Calculations on the (11-20) surface of In3AlN3P (P3m1) (7.1 Å film) with DFT (PBEsol) yield a surface energy of 0.65 J/m2.

Calculations on Mo incorporated on the W sublattice in Ta3W2 (I4/mmm) (1/10 substitution) with r2SCAN meta-GGA yield a density of states within about 0.4 eV of the Fermi level of 0.891 states/eV per atom.

With HSE12, we obtain for Sc9SbGe6 (P-31m) (two solute atoms far from each other) (remark: doubtful: it includes the strain energy of another functional's geometry) an interaction energy of the pair (negative for attraction) of 0.420 eV.

With r2SCAN meta-GGA, we obtain for Ge incorporated on the Si sublattice (6-fold site) in TiTaSi (P31m) (1/9 substitution) (remark: doubtful: the average over energy may be far from the value at the Fermi level itself, and can even change the other way) a density of states within about 0.4 eV of the Fermi level of 0.754 states/eV per atom.

Calculations on Ti incorporated on the Nb sublattice in Ta2NbW5 (P-4m2) (1/4 substitution) with r2SCAN meta-GGA yield a substitution energy of 0.11 eV.

With SCAN+rVV10, we obtain for a (110)-oriented film of IrCoCuAl (thickness ≈ 8 Å, Ru substituted for the outermost Al) a density of states within about 0.2 eV of the Fermi level of 0.717 states/eV per atom, a spin polarisation near the Fermi level of -0.08 % and a largest spin moment on one atom of 1.859 μB.

Calculations on the (001) HfCrAl4 surface (Pmma) (film thickness 13.1 Å) with HSE12 yield a density of states within about 0.2 eV of the Fermi level of 0.235 states/eV per atom, a spin polarisation near the Fermi level of 24.95 % and a largest spin moment on one atom of 3.788 μB.

With DFT (PBEsol), we obtain for Ag2CuAl5 (Cmmm) a density of states within about 0.4 eV of the Fermi level of 0.361 states/eV per atom.

With r2SCAN meta-GGA, we obtain for neutral interstitial N in RuPtO4 (P21/c) (24 atoms per supercell) a density of states within about 0.4 eV of the Fermi level of 0.410 states/eV per atom.

Calculations on the (010) Sc6Au5Ga surface (Cmmm) (film thickness 7.1 Å) with optB88-vdW (remark: doubtful: it includes the strain energy of another functional's geometry) yield a surface energy of 1.42 J/m2.

With HSE06 hybrid DFT, we obtain for Ca3PBr2Cl (P4/mmm) an elastic Debye temperature of 326.5 K.

Calculations on the (100) EuFCl surface (P4/nmm) (film thickness 8.0 Å) with r2SCAN meta-GGA yield a largest spin moment on one atom of 6.854 μB.

With PET-OMAD-S (machine-learned potential), we obtain for HfTa4CN3 (Cm) a bulk modulus of 281 GPa.

With PET-OMat-S (machine-learned potential), we obtain for Nb5VCoRh (Pmm2) an energy of formation of -0.13 eV/atom.

Calculations on the (11-20) surface of Sc4Pt2AuAg (R-3m) (4.7 Å film) with DFT-LDA (remark: doubtful: it includes the strain energy of another functional's geometry) yield a surface energy of 1.48 J/m2.

With r2SCAN meta-GGA, we obtain for Cd incorporated on the Al sublattice in Sr2AlO3H (I4mm) (1/9 substitution) a lattice constant a of 3.793 Å, a lattice constant c of 12.96 Å, a mean distance from the doped site to its 5 nearest neighbours of 2.167 Å and a change in volume per atom of 3.046 %.